DFT results

Task: estimate the r2SCAN ΔSCF on r2SCAN+rVV10 geometries result for a surface O atom (bonded to Ga and In, and to Al of the adsorbate; 1.2 Å below the adsorbate-free surface's top heavy atom) beside the adsorbed product of the step O-AlMe2* + H2O → O-AlMe(OH)* + CH4 (earlier: AlMe3 monomer binds at O-H and loses Me as CH4) on amorphous InGaZnO4 with 6.9 OH per nm² (coverage 0.86 per nm²) (remark: its lab check passed, but had no case like this; one small patch, and a learned potential made the glass; the surface is metastable, as it has a lower form; the product may have lower forms).
Answer: O 1s core-level binding energy (CLBE, from the surface's pre-adsorption vacuum level, aligned to one measured peak) 535.38 eV, ΔBE(O 1s) vs. the substrate peak 0.83 eV, initial-state component of the O 1s binding energy shift with respect to the substrate line 0.10 eV and final-state contribution to the O 1s core-level shift relative to the substrate peak 0.73 eV

Task: estimate the r2SCAN+rVV10 result for 2H-MoSe2 (P63/mmc) with As on 1.56% of the Se sites (5.0×10²⁰ cm⁻³) (bulk layered crystal, periodic array of neutral dopants, at the undoped r2SCAN+rVV10 lattice) (remark: not checked against measurements; rough, as the carriers share unlike valleys).
Answer: ⟨Δa/a⟩ expected on full cell relaxation -0.125 %, relative change in lattice parameter c on relaxing the cell -0.646 %, strain ⊥ c expected on cell optimisation 0.136 %, relative change in lattice parameter per unit dopant concentration -2.48 Å3 and computed strain-induced band-gap shift (dopant lattice strain only) -0.035 eV

Q: What does r2SCAN + harmonic transition-state theory give for a Ga dangling bond (back-bonds to two As and one O) near Al2O3 on In0.5Ga0.5As(001) with a cation-terminated surface (0.5 Å into the In0.5Ga0.5As from interface 1, the upper cation-terminated (001) face of In0.5Ga0.5As against Al2O3, total charge 0, reaction: Ga• + H2 → Ga-H + H) (remark: one path at one site in one model; the released atom ends up bonded, not free; only H's modes are counted; no tunnelling; not checked against measurements)?
A: The forward kinetic isotope effect, k_H/k_D, at 125 °C is 3.9 and the forward kinetic isotope effect, k_H/k_D, at 400 °C is 2.7.

Task: estimate the optB88-vdW//r2SCAN+rVV10 result for the reaction Si-H* + Ru(EtCp)2 → Si-Ru(EtCp)* + EtCpH (Ru(EtCp)2 = bis(ethylcyclopentadienyl)ruthenium) on 4H-SiC(0001) surface with each outermost Si atom capped by a single H (0.98 nm² cell) (remark: r2SCAN+rVV10 missed its lab check on barriers; a lower path may exist; crowded by its periodic images; on the hexagonally stacked one of this polytype's two terraces; the saddle covers only part of the step; the saddle may be that of another motion).
Answer: activation barrier from the adsorbed state 3.22 eV

Task: estimate the r2SCAN+rVV10 result for the reaction HfCl4 → HfCl3* + Cl* at a full inhibitor layer of 3-hexyne (bound by hexyne → C6H9* + ½ H2; 2.8 per nm²), less one molecule per cell, on clean TiN(100) surface (1.78 nm² cell) (remark: its electronic state is in doubt).
Answer: Bader charge of the reacting Ti atom at the transition state 1.79 e, Bader charge of the reacting Hf atom at the transition state 2.02 e and Bader charge of the reacting Cl atom at the transition state -0.71 e

Task: estimate the r²SCAN result for the Σ49 (853)[-111] symmetric tilt grain boundary in bcc W (remark: this method missed its lab check).
Answer: excess energy of the grain boundary per unit area 2.479 J m-2 and V_xs/A 0.27 Å

Task: estimate the r2SCAN+rVV10 result for RuCp2 adsorbed on Ru(0001), with a full layer of H in fcc hollows (coverage 0.99 per nm², intact).
Answer: closest-contact distance between adsorbate H and surface Ru atoms not bonded to each other 3.05 Å

Q: What does r2SCAN+rVV10//rev-vdW-DF2 give for HCHO adsorbed on Cu(111) (remark: the same calculation in rev-vdW-DF2 missed its lab check on binding energies)?
A: The adsorption Gibbs free energy ΔG_ads(T, p) at T = 200 °C and p = 10 Pa, harmonic approximation is 0.62 eV, the adsorption Gibbs free energy ΔG_ads(T, p) at T = 300 °C and p = 10 Pa, harmonic approximation is 0.86 eV and the adsorption Gibbs free energy ΔG_ads(T, p) at T = 400 °C and p = 10 Pa, harmonic approximation is 1.10 eV.